gaseous thd, name: the neutral radical of the 2,2,6,6-tetramethyl-3,5-heptanedionato ligand by ωB97X-D3(BJ) → Hirshfeld spin population on the CH group 0.59
gaseous C2HF3⁺, doublet, cation of: trifluoroethylene by ωB97X-D3(BJ) → Hirshfeld spin population on the CH group 0.43, Hirshfeld spin population on the C atom that bears no H 0.27